At the HSE06 level, Ti on Hf's site next to interstitial H in HfSiO4 [I41/amd] (charge 0, spin 1/2, about C1 symmetry, nucleus: Ti with 8 O at 2.03 to 2.33 Å, part of the defect and with the most spin) (remark: not checked against measurements) shows a nuclear quadrupole coupling constant CQ of ⁴⁷Ti of 71.0 MHz and an EFG asymmetry parameter η of 0.27.
At the DD-r2SCAN level, Si on Ga's site next to a vacancy of Ga in wurtzite GaN [P63mc] (net spin 2 μB at charge 0 and 1 μB at charge -1) (remark: the spin is unsure; such values missed their lab check) shows an emission linewidth at 0 K for electron capture by the 0 charge state of 0.40 eV and a photoluminescence linewidth at 0 K for recombination of a valence-band hole with the defect in charge state -1 of 0.35 eV.
According to RPBE//rev-vdW-DF2, the reaction Co(iPr-amd)2* → Co(CH3CH(CH3)NC(CH3)NC(CH3)CH3)(iPr-amd)* + H* on Co/Si-terminated CoSi(100) precovered with 5.1 Cl per nm² (1.56 nm² cell, iPr-amd: N,N'-diisopropylacetamidinate) (remark: includes a transfer of charge that depends on the cell, and is probably overstated; may be bound too weakly, as this method favours another spin) has a transition-state energy relative to the adsorbed reactant of 2.25 eV.
According to HSE06, a C–vacancy defect pair (CB–VB) in h-BN [P6_3/mmc, #194] (at the measured lattice, charge -1, spin 1/2, about Cs symmetry, nucleus: C with 3 N at 1.27 to 1.42 Å, part of the defect, 3.0 Å from the atom with the most spin) has an A(¹³C) principal value (smallest in magnitude) of 0.41 MHz, a middle principal component of the carbon-13 HFC tensor (ordered by magnitude) of -0.99 MHz, a ¹³C hyperfine tensor eigenvalue with the largest absolute value of -1.41 MHz and a core polarisation term of the ¹³C isotropic HFCC of 0.04 MHz.
According to ωB97M-V/C-PCM//B3LYP-D4, the H3PO4-aided Si-O hydrolysis step in aqueous etching of Hf silicate (cluster model Si(OH)3-OHf(OH)3) (1 M etchant, 3 more waters treated explicitly, associative channel) (remark: this method missed its lab check; in ωB97M-V/SMD it lies below a neighboring minimum, so is no barrier from that side; includes the metal's uptake of water; the metal may hold too few waters; forms with a further bridge, which can be much lower, were left out) has a Gibbs free energy of the first transition state (Si-O bond formation and 2 H transfers) relative to the separated reactants at 25 °C of -17.3 kJ mol⁻¹ and a ΔG of TS2 vs. separated reactants (Si–O cleavage, 25 °C) of -11.9 kJ mol⁻¹.
According to ωB97M-V//ωB97X-D3(BJ), the gas-phase protolysis WH2Cp2 + CH3C(O)OH → WH2(CH3C(O)O)Cp + CpH has a quantum tunnelling correction factor at 100 °C from the Eckart model for the highest transition state of 1, a quantum tunnelling correction factor at 200 °C from the Eckart model for the highest transition state of 1, a quantum tunnelling correction factor at 300 °C from the Eckart model for the highest transition state of 1 and a quantum tunnelling correction factor at 400 °C from the Eckart model for the highest transition state of 1.
At the r2SCAN+rVV10 level, a gain peak (mostly the symmetric C-H stretch of CH2 bonded to C and Ru) in the infrared difference spectrum (after less before, reacting groups only, field normal to the surface, 20 cm-1 line width) of the step Pt(MeCp)Me3 → C9H15Pt* + H* (Pt(MeCp)Me3 dissociates at a C-H bond of the ring's methyl) on Ru(0001) with no preadsorbed species (1.0 nm² surface cell) (remark: such values missed their lab check in r2SCAN+rVV10; the product may have lower forms) shows a harmonic vibrational frequency of 3042 1/cm.
According to r2SCAN + harmonic transition-state theory, a regular O site near the GeO2/Ge(001) interface (0.6 Å into the amorphous GeO2 from interface 1, total charge +1, reaction: H in a bond of the channel → H on the interface's O) (remark: one path at one site in one model; an end point may not be fully relaxed; more than one step, with one saddle converged; the reactants have a lower arrangement; only H's modes are counted; no tunnelling; not checked against measurements) has a hydrogen/deuterium rate ratio of the forward reaction at 125 °C of 2.3 and a hydrogen/deuterium rate ratio of the forward reaction at 400 °C of 1.7.
At the HSE06 on r2SCAN geometries level, an In atom (bonded to 6 O at 2.11 to 2.32 Å) in amorphous InGaO_x (In/Ga = 2/1) (pristine, quenched model 4) (remark: such values missed their lab check, which had only other elements; a learned potential made the glass) shows a ¹¹⁵In quadrupolar coupling constant C_Q of 213 MHz.
According to rev-vdW-DF2, the reaction CoH(PF3)4(g) + 2 SiH2Cl2(g) → CoSi2(s) + 4 PF3(g) + 1/2 H2(g) + 4 HCl(g) (remark: this method missed its lab check, putting depositions too far uphill) has a reaction energy (electronic) of 3.48 eV, a thermodynamic driving force as ΔG of reaction at 200 °C, each gas at 1 bar of -0.59 eV, a thermodynamic driving force as ΔG of reaction at 300 °C, each gas at 1 bar of -1.36 eV and a thermodynamic driving force as ΔG of reaction at 400 °C, each gas at 1 bar of -2.12 eV.
According to rev-vdW-DF2, the band of the bend of OH bonded to Ga and In (the higher in wavenumber of 2 such; one mode per cell) at the reacting site after the step O-ZrCl3* + H2O → O-ZrCl2(OH)* + HCl (earlier: ZrCl4 binds at O-H and loses Cl as HCl) on a-InGaZnO4 terminated by OH at an areal density of 6.9 nm⁻² (1.2 nm² surface cell) (remark: such values missed their lab check in r2SCAN+rVV10; one small patch, and a learned potential made the glass; other bonds also changed, which the equation doesn't show; the product may have lower forms) has a harmonic vibrational frequency of 1090 1/cm.
According to ωB97M-V/C-PCM//B3LYP-D4, Si–Si bond oxidation by H2O2 in the presence of HCl in water (SiF3-SiH3 cluster model of Si) (3 additional explicit water molecules, 1 M preassociated etchant, stepwise oxidation) (remark: this method missed its lab check; in ωB97M-V/SMD it lies below a neighboring minimum, so is no barrier from that side) has a G(TS1) − G(separated reactants) for Si–O bond formation with H transfer at 25 °C of 53.1 kJ mol⁻¹.
At the PBEsol on rescaled r2SCAN geometries level, a self-supporting film (orientation (0001), thickness 1.96 nm) of Ta2N [P-3m1, #164] (12 atomic layers thick, terminated on each side by Ta 1.26 Å above the next N plane before relaxation, current in the [1-100] direction at 300 K) (remark: not checked against measurements) shows a Sharvin conductance per unit width with EF shifted by -0.2 eV of 16.2 G₀/nm, a Sharvin conductance per unit width with EF shifted by -0.1 eV of 16.5 G₀/nm, a Sharvin conductance per unit width with EF shifted by +0.1 eV of 14.9 G₀/nm and a Sharvin conductance per unit width with EF shifted by +0.2 eV of 15.0 G₀/nm.
At the RPBE ΔSCF on r2SCAN+rVV10 geometries level, a surface Ir atom (bonded to O and 9 Ir, and to Ru of the adsorbate; 1.2 Å below the adsorbate-free surface's top heavy atom) beside the adsorbed product of the step Ru(EtCp)2 → Ru(EtCp)* + EtCp* on Ir(111) with a quarter monolayer of O adsorbed at fcc hollows in a (2×2) pattern (adsorbed at a surface density of 0.98 × 10¹⁴ per cm²) (remark: its lab check passed, but had no case like this; the product may have lower forms) shows an Ir 4f7/2 BE (vs. EF, one-point calibration to experiment) of 60.95 eV and an Ir 4f7/2 binding energy shift relative to the substrate peak of 0.14 eV.
At the r2SCAN ΔSCF on r2SCAN+rVV10 geometries level, a surface Ti atom (bonded to 5 O, and to Cl of the adsorbate; 0.8 Å below the adsorbate-free surface's top heavy atom; one of 3 alike) beside intact adsorbed HfCl4 on clean anatase-TiO2(101) slab (adsorbed at a surface density of 0.86 × 10¹⁴ per cm²) (remark: its lab check passed, but had no case like this; less sure for a transition metal in a compound) shows a Ti 2p3/2 XPS shift due to initial-state effects, measured from the substrate's own peak of -0.01 eV.
According to HSE06, a S–vacancy defect pair (SP–VGa) in cubic GaP (charge 0, spin 1, about C3v symmetry, nucleus: Ga with 4 P at 2.34 to 2.37 Å, 2.34 Å from the atom with the most spin, mean of 3 alike) (remark: the isotropic part lacks core polarization) has an isotropic hyperfine parameter a(⁶⁹Ga) of -23.9 MHz and an anisotropic part (A∥ − a_iso)/2 of the ⁶⁹Ga hyperfine interaction of 0.83 MHz.
According to HSE06 ΔSCF on r2SCAN+rVV10 geometries, a Cl atom (in Cl2Hf; bonded to Hf) of the adsorbed product of the step O-H* + O-HfCl3* → (O)2HfCl2* + HCl (earlier: HfCl4 binds at O-H and loses Cl as HCl) on monoclinic HfO2(001) hydroxylated to 7.6 bridged OH groups/nm² (adsorbed at a surface density of 0.95 × 10¹⁴ per cm²) (remark: its lab check passed, but had no case like this; the product may have lower forms) has a Cl 2p3/2 binding energy (referenced to the vacuum level of the adsorbate-free surface, calibrated to one measured line) of 203.78 eV.
At the RPBE//rev-vdW-DF2 level, the reaction Al(CH3)* → Al* + CH3* on Al-terminated Al3Ta(110) precovered with 9.3 C per nm² (1.4 nm² cell) (remark: the surface itself rearranges; the layer rearranges into a lower form than its reference; the layer has a lower arrangement that the search missed; counts from the reactant's rearranged layer; the top may be too high, as its layer is in a higher form than the reactant's; the search may have missed a lower arrangement of the layer; may include a further rebuilding of the surface) shows a transition-state energy relative to the adsorbed reactant of 0.38 eV.
According to r²SCAN, a Ga atom (bonded to 4 O; 2.47 Å from the defect) at interstitial H (charge -1; as a hydroxyl; nearest metals Ga at 2.5 Å, In at 2.5 Å, In at 2.7 Å, In at 2.7 Å and In at 2.8 Å) in amorphous In-Ga oxide (In:Ga = 1:1) (remark: not checked against measurements; a learned potential made the glass; it may ionize in a larger cell; metals trap two of the electrons, and in HSE06 such forms are almost never as stable as charge +1; includes a lasting rearrangement of the glass; without the cell's charged background, about 0.2 eV higher per unit of positive charge; with the core hole its sign may differ) has a Ga 1s XPS binding energy shift (initial-state approximation) referenced to the mean of all Ga sites in the defect-free film of 0.11 eV and a Ga 1s binding energy shift without final-state effects, relative to the same atom in the absence of the defect of 0.24 eV.
At the HSE06 level, Hf on Al's site next to O on N's site in wurtzite AlN [P63mc] (charge +1, spin 1/2, about C1 symmetry, nucleus: N with 4 Al at 1.88 to 1.89 Å, 3.55 Å from the atom with the most spin) shows a p contribution to the site's PAW-sphere spin magnetisation of 0.030 electrons.
At the r2SCAN+rVV10//rev-vdW-DF2 level, adsorbed AlI on RhAl(110) (mixed Al/Rh termination, O precoverage 8.9 nm⁻²) (supercell area of 1.01 nm²) (remark: the same calculation in rev-vdW-DF2 missed its lab check on clean surfaces; the surface itself rearranges; may include a further rebuilding of the surface) shows an adsorption energy, with more negative values meaning stronger binding of -4.61 eV and a weakening of adsorption relative to the clean surface (positive if weaker) of -0.99 eV.
According to r2SCAN+rVV10, the etch step (*Si)Ge(OH)3 + H2O(g) → *SiH + Ge(OH)4(g) (H2O breaking the last Ge-Si back bond; once the site has reacted with 2 H2O) on Si0.5Ge0.5(100)-(2×1), with one H on each dimer atom (at the Ge that starts bonded to O at 1.78, O at 1.79, O at 1.80 and Si at 2.39 Å, whose 2.39 Å bond breaks, 1.22 nm² cell) (remark: this method missed its lab check on barriers; a lower path may exist; may include the relief of strain in an etched pit; one random arrangement of the alloy) has a transition-state energy relative to the adsorbed products of 1.95 eV.
At the binary-encounter-Bethe (BEB) theory on G0W0 levels//ωB97X-D3(BJ) level, gaseous CH2FO (name: fluoromethoxy radical) (remark: not checked against measurements) shows a total electron-impact ionization cross section Q_ion(200 eV) of 4.54 Å², a total electron-impact ionization cross section Q_ion(500 eV) of 2.90 Å² and a total electron-impact ionization cross section Q_ion(1000 eV) of 1.82 Å².
According to rev-vdW-DF2, the band of the N-C stretch of CH3 bonded to N (mixed with the N-C stretch of CH2 bonded to C and N; C-C stretch of CH3 bonded to C; one mode per cell) at the reacting site after the step N-Hf(NH2)(NEtMe)2* + NH3 → N-Hf(NH2)2(NEtMe)* + HNEtMe (earlier: Hf(NEtMe)4 binds at N-H and loses NEtMe as HNEtMe, then NH3 replaces the grafted group's NEtMe with NH2, releasing HNEtMe) on β-Si3N4(0001) covered with NH2 (6.0 nm⁻²) and NH (6.0 nm⁻²) (1.5 nm² surface cell) (remark: such values missed their lab check in r2SCAN+rVV10; the product may have lower forms) has a harmonic vibrational frequency of 1105 1/cm.